According to transition-state theory with Eckart tunneling on ωB97M-V//ωB97X-D3(BJ), the gas-phase ligand exchange RuF5 + SiH2Cl2 → RuHF4 + SiHCl2F (remark: not checked against measurements; overstated, as the saddle lies below the reactants) has a log10 P_rxn (per collision, T = 100 °C, high-pressure limit) of 0.0, a log10 P_rxn (per collision, T = 200 °C, high-pressure limit) of -0.6, a log10 P_rxn (per collision, T = 300 °C, high-pressure limit) of -1.4 and a log10 P_rxn (per collision, T = 400 °C, high-pressure limit) of -2.0. At the PBE0-D3(BJ)/SMD//B3LYP-D4 level, the aqueous cleavage of the Si-N bond of Si(NHSiH3)2F-NHSiH3 (a cluster model of silicon nitride) by water (3 further explicit waters, in pure water, associative path) (remark: this method missed its lab check) shows a Gibbs energy change ΔG for forming the prereaction complex from the separated reactants at 25 °C of 20.1 kJ/mol, a free energy of the Si–O bond-forming transition state TS1 relative to the isolated reactants at 25 °C of 45.1 kJ/mol, a relative free energy ΔG of the adduct IM1 at 25 °C (separated reactants taken as zero) of 36.5 kJ/mol, a TS2 free energy vs. free reactants (3 H transfers, 25 °C) of 64.3 kJ/mol, a second-intermediate free energy referenced to the free reactants (adduct, 25 °C) of 15.1 kJ/mol and a ΔG‡ for Si-N bond cleavage via TS3 measured from the separated reactants at 25 °C of 17.9 kJ/mol. According to a collision-limit estimate on r²SCAN-D4//PBE0-D3(BJ), the gas-phase reaction MoCl5(NH2Me) → MoCl5 + MeNH2 (remark: not checked against measurements) has an upper limit of log10 k∞ (k∞ in s⁻¹) at 200 °C of 5.8, an upper limit of log10 k∞ (k∞ in s⁻¹) at 300 °C of 8.0 and an upper limit of log10 k∞ (k∞ in s⁻¹) at 400 °C of 9.5. According to ωB97M-V//ωB97X-D3(BJ), the gas-phase ion-pair formation e⁻ + TiCpMe3 → TiMe3⁺ + Cp⁻ + e⁻ (remark: not checked against measurements) has a thermodynamic threshold (T = 0 K) of 8.86 eV. At the CCSD(T)//ωB97X-D3(BJ) level, dissociative electron attachment to gas-phase SnBr3I yielding Br⁻ and SnBr2I (remark: not checked against measurements) shows a thermodynamic threshold (T = 0 K) of -0.33 eV. At the ωB97X-D3(BJ) level, the abstraction reaction MoOCl3 + SiH3 → MoOCl2 + SiH3Cl in the gas phase shows a Hirshfeld atomic charge of molybdenum in product 1 of 0.73 e, a r_Si–Cl (new bond in product 2) of 2.05 angstrom, a Si-Cl Mayer BO (bond formed, product 2) of 1.13 and a Hirshfeld charge of the silicon atom in the second product of 0.34 e. According to DFT (r2SCAN), Si_Sc at the Σ5 (310)[001] STGB in L1₂ Al3Sc (replacing scandium 1.3 Å from the grain-boundary plane, one solute atom for every 1.06 nm²) (remark: not checked against measurements) has an energy change on moving the solute from a substitutional site in bulk Al3Sc to the segregation site of -1.41 eV. At the r²SCAN+rVV10 level, aniline adsorbed on bare α-MoO3(010) (molecular adsorption, coverage 0.77 nm⁻²) (remark: the gap nearly closes, so it's sensitive to the cell and method) shows a Bader charge on the adsorbate (net, positive for electron loss) of 0.54 e, a VL shift upon adsorption of -1.20 eV and an absolute Hirshfeld spin moment of the adsorbate of 0.52 Bohr magnetons. At the r²SCAN+rVV10 level, the reaction Hf-O-H* + GaMe3 → Hf-O-GaMe2* + CH4 (next cycle's ligand exchange; following O-H* + HfCl4 → O-HfCl3* + HCl and then O-HfCl3* + H2O → O-HfCl2(OH)* + HCl and then O-HfCl2(OH)* + H2O → O-HfCl(OH)2* + HCl and then O-HfCl(OH)2* + H2O → O-Hf(OH)3* + HCl; the grafted Hf is bonded to one O and one OH of the surface) on hydroxylated α-cristobalite SiO2(101) with 4.9 single silanols per nm² (1.63 nm² supercell) shows a difference in zero-point energy between the transition state and the adsorbed state of -0.08 eV, a zero-point correction to E_TS, with the separated reactants as the zero of energy of -0.01 eV, a ZPE correction to the adsorption energy of the unreacted adsorbed state of 0.07 eV and a zero-point energy correction to the reaction energy from the separated reactants to the separated products of 0.07 eV. According to r²SCAN-D4//ωB97X-D3(BJ), the gas-phase dissociative electron attachment e⁻ + OCH3 → CH3 + O⁻ (parent molecule: methoxy radical) (remark: not checked against measurements) has a thermodynamic threshold (T = 0 K) of 2.40 eV. At the PBEsol ΔSCF on r²SCAN+rVV10 geometries level, a C atom (in C3H9Si; bonded to 3 H and Si; one of 3 alike) of the adsorbed product of the step Si-H* + SiMe3(NMe2) → Si-SiMe3* + HNMe2 on fully H-covered 4H-SiC(0001) (one adatom on each surface Si site) (adsorbate coverage of 1.02 per nm²) (remark: not checked against measurements; the product may have lower forms) shows a C 1s binding energy shift vs. C bound to 3 H and Si in gas-phase DMATMS of -0.90 eV. According to ωB97M-V/C-PCM//B3LYP-D4, the combined attack of HF(aq) and H3O⁺(aq) that cleaves the Si–N bond in silicon nitride modeled as the cluster Si(OH)3-NHSi(OH)3 (associative reaction path, 1 M etchant as a preformed complex, 3 added explicit waters) (remark: this method missed its lab check; in ωB97M-V/SMD it lies below a neighboring minimum, so is no barrier from that side) has a Gibbs activation energy ΔG‡ of TS1 measured from the separate reactants (2 H transfers with formation of the Si-F bond, 25 °C) of 11.3 kJ/mol. At the r²SCAN+rVV10 level, wurtzite GaN with B on 8.33% of the cation sites ((0001) film at -2% biaxial strain, one quasi-random Ga44B4N48 cell) (remark: not checked against measurements) shows a c-axis longitudinal speed of sound under open-circuit conditions of 8.49 km/s. At the r²SCAN-D4//ωB97X-D3(BJ) level, the gas-phase dissociative ionization e⁻ + PCl2(NHMe) → PCl2 + NHMe⁺ (rearranged) + 2 e⁻ (remark: not checked against measurements) shows a thermodynamic threshold (T = 0 K) of 9.22 eV. At the DFT (r2SCAN) level, wurtzite Al0.75Sc0.25N with Zn on 2.08% of the cation sites and Si on 2.08% of the cation sites (stress-free, one quasi-random Al34Sc12SiZnN48 cell, single domain) (remark: not checked against measurements) shows a stiffness coefficient C11 of 329 GPa, a stiffness coefficient C12 of 144 GPa, a stiffness coefficient C13 of 126 GPa, a stiffness coefficient C33 of 257 GPa and a stiffness coefficient C44 of 103 GPa. According to ωB97M-V//ωB97X-D3(BJ), gaseous Fe(C2Me2)(CO)3 (name: (2-butyne)tricarbonyliron) has a ΔE for anion relaxation from the neutral equilibrium structure of -0.29 eV. At the harmonic transition-state theory on r²SCAN+rVV10//rev-vdW-DF2 level, SiI3N(CH3)2* → SiI2N(CH3)2* + I* on the Si-terminated tetragonal MoSi2(112) surface (remark: the same calculation in rev-vdW-DF2 missed its lab check on barriers) shows a log10 k_f(200 °C) in s⁻¹ of 8.5, a log10 k_f(300 °C) in s⁻¹ of 9.3, a log10 k_f(400 °C) in s⁻¹ of 9.8, a log10 of the backward rate constant in site⁻¹ s⁻¹ at 300 °C and unit coverages of -6.4 and a common logarithm of the reaction probability per molecule striking the surface from the gas at 300 °C of -0.3. At the DFT (r2SCAN) level, Mg substituting for Al at a mixed (a+c) threading dislocation in aluminum nitride in P6_3mc (1/3⟨11-23⟩(1-100) slip system, dislocation line along [0001], lowest-energy core configuration found, 1 defect per 10.0 Å of dislocation length) (remark: not checked against measurements) shows a +1/-1 charge-state transition energy at the dislocation core, referenced to the bulk valence band edge of 1.34 eV and a charge transition level ε(0/-1) in the bulk, relative to the VBM of 0.30 eV. According to LAK on r²SCAN geometries, bulk InAs (F-43m) in which Be substitutes for 6.25% of the In (N_Be = 1.1×10²¹ cm⁻³) (neutral dopant repeated periodically, cell clamped at the dopant-free r2SCAN+rVV10 lattice, SO coupling ignored) (remark: not checked against measurements) has a root-mean-square matrix element for hole scattering by dopants, multiplied by the cell volume, at wavevector transfer 0.73 Å⁻¹ and 0.26 eV from the band edge of 8 eV Å³. At the hybrid DFT (HSE06) level, interstitial hydrogen in a stack of amorphous Al2O3 sandwiched between Ru(0001) electrodes (in the electrode, 3.1 Å from interface 1, 10.5×10¹³ cm⁻²) (remark: one site in one model; run without spin; not checked against measurements) shows a formation energy with E_F at the electrode Fermi level, relative to H2 molecules of 0.20 eV. At the DD-RSH-CAM level, hydrogen on the tellurium site (HTe) in rhombohedral antimony telluride (at the 6c position, 3 × Sb at ⟨d⟩ = 3.00 Å) (remark: this charge state isn't settled) shows a distance between H and its nearest neighbor Sb in the +1 charge state of 1.75 angstrom, a displacement of H from the lattice site in charge state +1 of 1.23 angstrom, a distance between H and its nearest neighbor Sb in the -1 charge state of 1.73 angstrom and a displacement of H from the lattice site in charge state -1 of 1.41 angstrom. At the DFT-PBEsol level, the Ca monovacancy on the Ca termination of CrB-type CaSi(010) (without reconstruction, thermodynamically most stable termination) (remark: not checked against measurements) shows an effective formation energy E_f,eff at T = 300 °C, referenced to the stoichiometric bulk of 0.97 eV. At the hybrid DFT (HSE06) level, a Si dangling bond (backed by two N and one O) near the interface of Si2N2O on Si(001) (3.4 Å into the amorphous Si2N2O from interface 2) (remark: one site in one model) shows a total spin moment in charge state +1 of 0.00 Bohr magnetons, a distance from the Si atom to its nearest bonded neighbor, N, in the +1 charge state of 1.644 angstrom and an IAO charge of the Si atom, charge state +1 of 1.61 e. At the transition-state theory on r²SCAN+rVV10 level, the reaction C4H12NSi* + H2O → C4H13NOSi + H* at a full inhibitor layer of bis(dimethylamino)dimethylsilane (bound by SiMe2(NMe2)2 → SiC4H12N* + C2H6N*; 1.3 per nm²) on clean W(110) (10 Pa gas pressure, 1.48 nm² cell) (remark: this method missed its lab check on layers' densities and losses; the loss may only thin the layer) shows a base-10 logarithm of the per-site net rate in s⁻¹ at 150 °C, assuming no competing reactions of -5.7, a base-10 logarithm of the per-site net rate in s⁻¹ at 250 °C, assuming no competing reactions of -0.9, a base-10 logarithm of the per-site net rate in s⁻¹ at 350 °C, assuming no competing reactions of 2.0 and a base-10 logarithm of the per-site net rate in s⁻¹ at 450 °C, assuming no competing reactions of 2.1.